According to r2SCAN+rVV10, the etch step (*Ge)2(*SiF)SiF + HF(g) → (*Ge)(*SiF)SiF2 + *GeH (HF breaking the Si-Ge back bond; Ge in place of two of the site's Si neighbours) on F-terminated Si(100)-(2×1) (one F per dimer atom) (cell area 1.18 nm²) has a length of the newly formed Si–F bond in the product of 1.59 Å and a length of the newly formed Ge–H bond in the product of 1.54 Å.
According to r2SCAN+rVV10, the etch step (*O)3Si(CH3) + HF(g) → (*O)3SiF + CH4(g) (HF replacing CH3) on a-SiO₂ surface at a coverage of 4.1 Si-CH₃ nm⁻² (surface Si with pre-reaction bonds to O of 1.61, 1.64 and 1.66 Å and to C of 1.84 Å, of which the 1.84 Å one breaks, lateral cell area 1.45 nm²) (remark: may include the release of crowding strain; one patch of a glass that a learned potential made; one site of one small amorphous model) has a length of the newly formed Si–F bond in the product of 1.58 Å.
At the r2SCAN+rVV10 level, the etch step (*N)2(*NH)Si(OCH3) + HF(g) + H2O(g) → (*N)2SiF(OCH3)···*NH2 + H2O(g) (HF adding across the Si-N back bond (to *NH), with H2O as the proton's relay) on (0001)-oriented β-Si₃N₄ covered by NH₂ and NH species at respective areal densities of 6.0 and 6.0 per nm² (cell area 1.50 nm²) shows a length of the newly formed Si–F bond in the product of 1.74 Å and a length of the newly formed N–H bond in the product of 1.04 Å.